Simulation summary

Calculations on SiHCl3 adsorbed on Ni-terminated δ-Ni2Si(100) (axes b < a < c) precovered with 2.9 CH2CHCH2 per nm² (periodic surface cell of 1.05 square nanometres) with r2SCAN+rVV10//rev-vdW-DF2 (remark: the same calculation in rev-vdW-DF2 missed its lab check on clean surfaces; the layer rearranges into a higher form than its reference, and a lower one may exist; a pose with a barely broken bond is lower; an adsorbed state may be short-lived; it may split as it lands) yield a change in adsorption energy relative to the clean surface (positive = weaker binding) of 1.08 eV.
Calculations on 3-atom Pd cluster on the Ir(111) surface (most stable structure located, not reacted with the substrate) with r2SCAN+rVV10 (remark: this method missed its lab check) yield a binding energy per atom relative to isolated adatoms (positive = bound) of 0.18 eV, a dissociation energy for loss of one atom as an isolated adatom of 0.36 eV and a per-atom atomization energy of the supported cluster, to free atoms and the bare surface of 4.19 eV.
Calculations on the uptake of one C4H6O6 molecule by [Mo(OH)4(H2O)2](aq) to produce [Mo(C4H3O6)(OH)(H2O)2](aq) with loss of 3 H2O (ligand, in any protonation state: L-tartrate) with ωB97M-V/SMD//B3LYP-D4 with no outer waters (remark: not checked against measurements, and ωB97M-V/SMD's mean absolute error on binding constants is 9.3 log units) yield a log10 equilibrium constant (25 °C) of 12.0 and a standard-state reaction Gibbs free energy (25 °C) of -68.7 kJ/mol.
Calculations on SiH3Cl on Co/Si-terminated CoSi(100) with 4.3 preadsorbed PF3 per nm² (periodic surface cell of 1.17 square nanometres) with rev-vdW-DF2 (remark: it may split as it lands) yield a smallest bond length between Si of the adsorbate and Co of the surface of 2.37 Å, a smallest bond length between H of the adsorbate and Co of the surface of 1.52 Å, a largest Si-H bond length inside the adsorbate of 1.74 Å and a d(Si–Cl) in the adsorbate of 2.09 Å.
Calculations on a pair made of fluorine at the oxygen position and niobium at the zirconium position (FO–NbZr) in monoclinic zirconium(IV) oxide in P21/c (charge 0, spin 1, on the O site with 3 Zr at a mean 2.09 Å, about C1 symmetry, nucleus: Nb with 6 O at 2.09 to 2.28 Å and 1 F at 2.22 Å, part of the defect and with the most spin) with r2SCAN on HSE06 geometries (remark: not checked against measurements) yield a ⁹³Nb NQCC of -44.1 MHz.
With HSE06 ΔSCF on r2SCAN geometries, we obtain for an O atom (neighbours Ga at 1.86 Å (which has 4 O), Ga at 1.94 Å (5 O), Zn at 2.05 Å (4 O), Zn at 2.17 Å (4 O); 2.48 Å from the defect) at an O vacancy holding one H (charge -1; as H on metal; the missing O was bonded to 3 Ga and 1 Zn; nearest metals Ga at 1.5 Å, Ga at 1.8 Å, Zn at 2.2 Å, Ga at 2.4 Å and Zn at 3.4 Å) in amorphous In-Ga-Zn oxide (In:Ga:Zn = 1:4:1) (remark: not checked against measurements; a learned potential made the glass; it may ionize in a larger cell; metals trap two of the electrons, and in HSE06 such forms are almost never as stable as charge +1; without the cell's charged background, about 0.2 eV higher per unit of positive charge) an O 1s core-level binding energy shift relative to the O average in the defect-free film of -0.16 eV.
Calculations on decomposition of adsorbed Co(CO)3(NO) to adsorbed Co(CO)2(NO) and adsorbed CO on the Co(0001) surface with rev-vdW-DF2 (remark: this method missed its lab check; a ligand is bound by another atom than usual; the barrier may be far too high, as the top wasn't joined to the reactant; it probably has a faster way to split; no saddle, as the path falls straight to the products) yield an energy of the highest point on the proposed path relative to the adsorbed reactant of 0.28 eV.
Calculations on the gas-phase conversion of Ta(OH)3Br2 to Ta(OH)4Br via protonolysis by H2O with release of HBr with ωB97M-V//ωB97X-D3(BJ) (remark: this method missed its lab check on transition metals' reaction enthalpies) yield a 298 K reaction enthalpy of 2.3 kJ/mol, a ΔG of reaction at 100 °C and 1 bar of 5.3 kJ/mol, a ΔG of reaction at 200 °C and 1 bar of 5.7 kJ/mol, a ΔG of reaction at 300 °C and 1 bar of 6.0 kJ/mol and a ΔG of reaction at 400 °C and 1 bar of 6.1 kJ/mol.
With r2SCAN meta-GGA, we obtain for ruthenium in an interstitial position (Ru_{i}) in ordered ZnSe0.25S0.75 in P-43m (ordered phase of the alloy) a Bader charge on Ru for defect charge state q = +2 of 0.50 e, a Bader charge on Ru for defect charge state q = +1 of 0.30 e, a Bader charge on Ru for defect charge state q = 0 of 0.11 e and a Bader charge on Ru for defect charge state q = -1 of -0.11 e.
Calculations on an O vacancy with 2 N in place of 2 O beside it near the interface of Al2O3 on Si(001) (0.2 Å deep in a-Al2O3 from interface 1 (top (001) surface of Si)) with r2SCAN meta-GGA (remark: one site in one model; shallow levels aren't counted; includes a wider rearrangement of the stack; its rebonding leaves an atom further out short of a bond) yield a thermodynamically stable charge state with the Fermi level at the Si valence band maximum of 1 e and an equilibrium charge state at EF = EC in Si of -2 e.
Calculations on a loss peak (mostly the O-H stretch of weakly hydrogen-bonded OH bonded to Hf) in the infrared difference spectrum (after less before, reacting groups only, field normal to the surface, 20 cm-1 line width) of the step O-Hf(C5H5)(OH)2* + H2O → O-Hf(OH)3* + CpH (earlier: HfCp(NMe2)3 binds at O-H and loses NMe2 as HNMe2, then H2O replaces the grafted group's NMe2 with OH, releasing HNMe2 (twice)) on α-cristobalite SiO2(101) with 4.9 single silanols per nm² (1.6 nm² cell) with r2SCAN+rVV10 (remark: not checked against measurements; the product may have lower forms) yield an IR intensity loss per cell (equivalent single line of the same peak height) of 32 km/mol.
Calculations on an O atom (bonded to 3 Ga; 3.41 Å from the defect) at interstitial H (charge -1; as a hydroxyl; nearest metals Ga at 2.3 Å, Ga at 2.5 Å, Ga at 2.6 Å, Ga at 2.7 Å and Ga at 2.7 Å) in amorphous In-Ga oxide (In:Ga = 1:5) with r2SCAN meta-GGA (remark: not checked against measurements; a learned potential made the glass; metals trap two of the electrons, and in HSE06 such forms are almost never as stable as charge +1; includes a lasting rearrangement of the glass; without the cell's charged background, about 0.2 eV higher per unit of positive charge; with the core hole its sign may differ) yield an initial-state oxygen 1s core-electron binding energy minus its mean value in the film without defects of -0.35 eV and a ΔEB(O 1s, initial state) with respect to the same site in the defect-free cell of -0.28 eV.